Calculated properties

a Si dangling bond (backed by three O) with added OH near the interface of SiO2 on Si0.5Ge0.5(001) strained to Si, 3.2 Å into the amorphous SiO2 from interface 2 by HSE (remark: one site in one model; the site was built around H, so may be tight; a lower structure may be missing; not checked against measurements) => binding energy (positive if bound) relative to a free OH radical (charge 0 before and after) 5.87 eV, binding energy (positive if bound) relative to a free OH radical (Fermi level at the VBM of Si0.5Ge0.5) 5.87 eV, binding energy (positive if bound) relative to a free OH radical (Fermi level at mid-gap of Si0.5Ge0.5) 5.87 eV, binding energy (positive if bound) relative to a free OH radical (Fermi level at the CBM of Si0.5Ge0.5) 5.87 eV
a Si dangling bond (backed by two C and one N) with added OH near the interface of nitrided SiO2 on 4H-SiC(11-20), 0.7 Å into the 4H-SiC from interface 2 by HISS (remark: one site in one model; the site was built around H, so may be tight; a lower structure may be missing; its depth differs with its charge; not checked against measurements) => binding energy (positive if bound) relative to a free OH radical (charge 0 before and after) 5.49 eV, binding energy (positive if bound) relative to a free OH radical (Fermi level at the VBM of 4H-SiC) 3.84 eV, binding energy (positive if bound) relative to a free OH radical (Fermi level at mid-gap of 4H-SiC) 5.49 eV, binding energy (positive if bound) relative to a free OH radical (Fermi level at the CBM of 4H-SiC) 5.05 eV
Ge_3≡Ge• plus OH near the Ge(001) interface with Al2O3, 0.3 Å beneath the top (001) surface of Ge in contact with Al2O3, interface 1 by HISS (remark: one site in one model; includes a wider rearrangement of the stack; the site was built around H, so may be tight; a lower structure may be missing; the passivant also bonds to other atoms; not checked against measurements) => binding energy (positive if bound) relative to a free OH radical (Fermi level at the VBM of Ge) 2.07 eV, binding energy (positive if bound) relative to a free OH radical (Fermi level at mid-gap of Ge) 2.53 eV, binding energy (positive if bound) relative to a free OH radical (Fermi level at the CBM of Ge) 3.00 eV
Si dangling bond (backed by two O and one Si) with added OH near the interface of SiO2 on Si(001) (model 2), 0.9 Å into the a-SiO2 from interface 1 by HSE (remark: one site in one model; the defect moves or rebonds away from this site; the site was built around H, so may be tight; a lower structure may be missing; not checked against measurements) => binding energy (positive if bound) relative to a free OH radical (Fermi level at the VBM of Si) 3.62 eV, binding energy (positive if bound) relative to a free OH radical (Fermi level at mid-gap of Si) 4.18 eV, binding energy (positive if bound) relative to a free OH radical (Fermi level at the CBM of Si) 4.75 eV